Computed values

With SCAN, we obtain for AuCuIn in I4mm a N(E) within ~0.2 eV of EF of 0.275 states/eV per atom and an average electron speed at the Fermi level of 11.78 10⁵ m/s.